First-principles data

NiBi2O6 (space group P42/mnm) by DFT-r2SCAN -> phonon MFP at 50% of cumulative κL at 300 K from the Boltzmann transport equation with r2SCAN 52.5 nm, four-phonon scattering fraction for heat-carrying modes at 300 K from the Boltzmann transport equation with r2SCAN 7.0 %
arsenic(V) sulfide (As2S5) (space group Fdd2) by r2SCAN+rVV10 -> rigidity modulus 8 GPa, elastic modulus 21 GPa
spinel CrLiGeO4 (space group Imma) by DFT-r2SCAN -> bulk elastic modulus 150 GPa
InCa2PN4 (space group Pmn21) by DFT-HSE06 -> total magnetic moment per atom 0.00 μ_B/atom
Zn2Zr4O (space group C2/m) by r2SCAN, with independent particles -> extinction coefficient k of the film at 193 nm 1.67, film refractive index at 193 nm 1.61, thickness for OD 3 at 193 nm 65 nm
InCu2BS4(110) surface (space group I-4) by DFT-r2SCAN -> specific surface energy 0.86 J m⁻²
CuK2P (space group Cmcm) by r2SCAN+rVV10 -> bulk elastic modulus 28 GPa
Cd9Rh4Nd11 (space group Cmmm) by DFT-r2SCAN -> V/N 25.8 Å3/atom